wurtzite aluminium nitride in P6₃mc, #186, Li_Al–S_N pair, charge +2, spin 3/2, about C3v symmetry, nucleus: Al with 4 N at 1.85 to 1.94 Å and 1 Li at 2.58 Å, 1.94 Å from the atom with the most spin, mean of 3 alike
functional: HSE06
remark: the ground state is unsure
quadrupole coupling constant CQ(²⁷Al): 8.70 MHz
ηQ: 0.50
net spin within the atom's Voronoi cell: 0.005 electrons
net s-electron spin within the atom's projector augmented-wave sphere: -0.002 electrons
net p-electron spin within the atom's projector augmented-wave sphere: -0.001 electrons
atomic d spin population ρd (PAW sphere): 0.005 electrons